First-principles data

Q: What does MACE-MPA-0 (machine-learned potential) give for tetragonal Mn$_6$InGeC$_2$ (P4/mmm, tetragonal)?
A: The incompressibility is 134 GPa.